Compound	System	Functional	Remark	Ru 3d5/2 binding energy (referenced to the Fermi level, calibrated to one measured line) [eV]	Ru 3d5/2 chemical shift referenced to the substrate's own Ru 3d5/2 line [eV]
bare Ru(0001)	surface Ru atom (bonded to 9 Ru, and to O and C of the adsorbate; level with the adsorbate-free surface's top heavy atom; one of 3 alike) beside intact adsorbed tricarbonyl(1,3-cyclohexadiene)ruthenium, coverage 0.99 per nm²	RPBE ΔSCF on r2SCAN+rVV10 geometries	its lab check passed, but had no case like this; at best metastable, as a reacted form is lower	279.94	-0.06